r2SCAN+rVV10 with HSE06 band edges run on hexagonal GaS(0001) grown on trigonal InSiTe3(0001) finished: VBO (film relative to the substrate) = -0.611 eV, CBO (film relative to the substrate) = 0.794 eV
r2SCAN+rVV10 with HSE06 band edges run on cubic CsF(100) grown on tetragonal BaO2(001) finished: VBO (film relative to the substrate) = -1.99 eV, CBO (film relative to the substrate) = 1.50 eV
r2SCAN+rVV10 with HSE06 band edges run on P42/mnm MgF2(100) on Fd-3m La2Zr2O7(110) finished: VBO (film relative to the substrate) = -3.78 eV, CBO (film relative to the substrate) = 0.303 eV
r2SCAN+rVV10 with HSE06 band edges run on orthorhombic BaNb2O6(010) grown on orthorhombic FeP2(010) finished: VBO (film relative to the substrate) = -2.93 eV, CBO (film relative to the substrate) = -0.206 eV
r2SCAN+rVV10 with HSE06 band edges run on Fm-3m ZrO2(110) on P3221 SiO2(10-10) finished: VBO (film relative to the substrate) = 0.404 eV, CBO (film relative to the substrate) = -2.46 eV
r2SCAN+rVV10 with HSE06 band edges run on Fm-3m MgO(100) on P42/mnm TiO2(100) finished: VBO (film relative to the substrate) = -0.551 eV, CBO (film relative to the substrate) = 2.77 eV
r2SCAN+rVV10 with HSE06 band edges run on F-43m AlP(110) on Fm-3m K2Se(110) finished: VBO (film relative to the substrate) = 0.906 eV, CBO (film relative to the substrate) = 0.210 eV
r2SCAN+rVV10 with HSE06 band edges run on cubic Na2O(111) grown on cubic Li2S(111) finished: VBO (film relative to the substrate) = 0.00617 eV, CBO (film relative to the substrate) = -0.727 eV
r2SCAN+rVV10 with HSE06 band edges run on cubic CuBr(100) grown on cubic BeTe(100), fit 2 finished: VBO (film relative to the substrate) = -0.141 eV, CBO (film relative to the substrate) = -0.338 eV
r2SCAN+rVV10 with HSE06 band edges run on Fm-3m CaO(100) on Pmc21 ScAlN2(010) [wurtzite (10-10)] finished: VBO (film relative to the substrate) = -1.39 eV, CBO (film relative to the substrate) = -0.292 eV
r2SCAN+rVV10 with HSE06 band edges run on cubic BaO(100) grown on cubic HoN(100) (remark: 4f levels left out) finished: VBO (film relative to the substrate) = -1.36 eV, CBO (film relative to the substrate) = 1.03 eV
r2SCAN+rVV10 with HSE06 band edges run on Fm-3m BaF2(111) on P-1 HfZrO4(001) [baddeleyite (001)] finished: VBO (film relative to the substrate) = -3.11 eV, CBO (film relative to the substrate) = 0.352 eV